DFT results

1. ZrF4 (β polymorph), (100) surface, ligand transfer F* + Ga(CH3)3 → CH3* + GaF(CH3)2, which hands CH3 to a top Zr atom (originally bonded to 6 F), 1.54 nm² cell: r²SCAN+rVV10 C-Zr distance at the transition state (a bond that the reaction forms) 2.26 Å, Ga-F distance at the transition state (a bond that the reaction forms) 1.93 Å, Ga-C distance at the transition state (a bond that the reaction breaks) 2.77 Å, F-Zr distance at the transition state (a bond that the reaction breaks) 2.09 Å, lower bound on the transition state's imaginary frequency 31 cm-1